Calculated properties

We ran HISS on the (100) surface of Mo1 Ta1 [C2/m, monoclinic] (4.0-Å-thick slab) and found that its density of states within about 0.2 eV of the Fermi level is 0.706 states/eV per atom.

When Ir2S3 (Pbcn) is measured, the density is 10.2 g/cm³. When Ir2S3 [Pbcn] is calculated with DFT (r2SCAN), the lattice constant a is 8.502 Å, the lattice constant b is 6.027 Å, the lattice constant c is 6.167 Å, the density is 10.10 g/cm³, the mean distance to the nearest neighbour is 2.329 Å and the shortest distance between two atoms is 2.313 Å.

When the (100) surface of Co1 Ga2 [I4/mmm, tetragonal] (7.9-Å-thick slab) is calculated with DFT (r2SCAN), the mean distance to the nearest neighbour is 2.382 Å, the distance between the film's outermost nuclei is 6.638 Å and the shortest distance between two atoms is 2.296 Å.

We ran PET-MAD-S 1.6 (machine-learned potential) on W replacing vanadium (W_V) in L12 VCo3 (1 out of 8) and found that its substitution energy is 0.62 eV.